compound; system; functional; remark; result
clean (100) surface of TiN; "reaction [C6H5S]* + Mo(CO)6 → [C6H5S]Mo(CO)5* + CO at a full inhibitor layer of benzenethiol (bound by PhSH → C6H5S* + ½ H2; 2.8 per nm²), 1.78 nm² cell, gas at 10 Pa"; transition-state theory on optB88-vdW//r²SCAN+rVV10; "not checked against measurements; an unconfirmed saddle; its electronic state is in doubt; with estimated vibrations"; "Arrhenius E_a of the reaction from the adsorbed state at 250 °C 1.06 eV; common logarithm of the forward reaction rate coefficient (per second, from the adsorbed state) at 250 °C 0.4"
amine-functionalized monoclinic HfO2(001) bearing 3.8 bridging NH2 and 3.8 bridging OH groups per square nanometer; "reaction O-H* + HfCl4 → O-HfCl3* + HCl at a full inhibitor layer of aniline (bound by aniline + NH2* → C6H6N* + NH3; 3.8 per nm²), less one molecule per cell,, 1.06 nm² cell, gas at 10 Pa"; transition-state theory on ωB97M-V//r²SCAN+rVV10; "not checked against measurements; from a constrained structure, not a true saddle; the products lie above the transition state; the slab has a lower form; with estimated vibrations"; "Arrhenius E_a of the reaction from the adsorbed state at 250 °C 1.22 eV; common logarithm of the forward reaction rate coefficient (per second, from the adsorbed state) at 250 °C 1.9; base-10 logarithm of the reactive sticking coefficient, 250 °C 0.0"
amorphous SiO2 with 4.1 OH per nm²; "reaction O-H* + LaCp3 → O-La(C5H5)2* + CpH (LaCp3 = tris(cyclopentadienyl)lanthanum) at a full inhibitor layer of (dimethylamino)trimethylsilane (bound by SiMe3(NMe2) + H* → SiC3H9* + C2H7N; 2.8 per nm²), less one molecule per cell,, 1.45 nm² cell, gas at 10 Pa"; transition-state theory on ωB97M-V//r²SCAN+rVV10; "not checked against measurements; one patch of a glass that a learned potential made; the slab has a lower form; with estimated vibrations"; "Arrhenius E_a of the reaction from the adsorbed state at 250 °C 0.76 eV; common logarithm of the forward reaction rate coefficient (per second, from the adsorbed state) at 250 °C 4.1; log k_b (base 10, backward reaction, s⁻¹) at 250 °C 6.5; base-10 logarithm of the reactive sticking coefficient, 250 °C -2.9"
clean Cu(111); "reaction RuO4 → RuO3* + O* at a full inhibitor layer of isopropanol (bound by iPrOH → C3H7O* + ½ H2; 3.4 per nm²), 1.48 nm² cell, gas at 10 Pa"; transition-state theory on r²SCAN+rVV10; "not checked against measurements; the inhibitors move aside, over an unknown barrier; with estimated vibrations"; "Arrhenius E_a of the reaction from the adsorbed state at 250 °C 0.84 eV; log10 of the prefactor of the reaction from the adsorbed state in s⁻¹ at 250 °C 13.2; common logarithm of the forward reaction rate coefficient (per second, from the adsorbed state) at 250 °C 5.1; log k_b (base 10, backward reaction, s⁻¹) at 250 °C 6.6; log10(forward TOF / s⁻¹) at 250 °C, without the back reaction 4.2"
clean W(110); "reaction MoO2(acac)2 → C10H13MoO6* + H* (by C-H scission; MoO2(acac)2 = bis(acetylacetonato)dioxomolybdenum) at a full inhibitor layer of aniline (bound by aniline → C6H6N* + ½ H2; 2.7 per nm²), less one molecule per cell,, 1.48 nm² cell, gas at 10 Pa"; transition-state theory on r²SCAN+rVV10; "not checked against measurements; with estimated vibrations"; "Arrhenius E_a of the reaction from the adsorbed state at 250 °C 0.80 eV; log10 of the prefactor of the reaction from the adsorbed state in s⁻¹ at 250 °C 13.1; common logarithm of the forward reaction rate coefficient (per second, from the adsorbed state) at 250 °C 5.3; log k_b (base 10, backward reaction, s⁻¹) at 250 °C 6.6; base-10 logarithm of the reactive sticking coefficient, 250 °C 0.0"
bare Ru(10-10); "reaction HfCl4 → HfCl4* (between the inhibitors) at a full inhibitor layer of (dimethylamino)trimethylsilane (bound by SiMe3(NMe2) → SiC5H14N* + ½ H2; 2.2 per nm²), 0.92 nm² cell, gas at 10 Pa"; transition-state theory on rev-vdW-DF2//r²SCAN+rVV10; "not checked against measurements; from a constrained structure, not a true saddle; its electronic state is in doubt; r2SCAN+rVV10's magnetism here may be an artefact; the top may be a constrained point on the way into the layer; with estimated vibrations"; "Arrhenius E_a of the reaction from the adsorbed state at 250 °C 0.49 eV; common logarithm of the forward reaction rate coefficient (per second, from the adsorbed state) at 250 °C 8.8; log k_b (base 10, backward reaction, s⁻¹) at 250 °C -4.9; base-10 logarithm of the reactive sticking coefficient, 250 °C -2.8"